Simulation summary

Al4PAs2Sb (P3m1) | r2SCAN | heat of formation -0.5 eV/atom
ZrTiN2 (P3m1, trigonal), Hf-for-Zr substitution (Hf_Zr), sublattice concentration 1/9 | PBEsol | average DOS within approximately ±0.4 eV of the Fermi level 0.290 states/eV per atom
TiSeS (P-3m1, trigonal), Bi-for-Se substitution (Bi_Se), dopant: Bi, 25% | PBE+D3(BJ) | average DOS within approximately ±0.4 eV of the Fermi level 0.361 states/eV per atom
PtS (P42/mmc), P substituting for S, under -1% of biaxial strain in the (001) plane, 1 in 16 | PBEsol | ΔE_sub 0.5 eV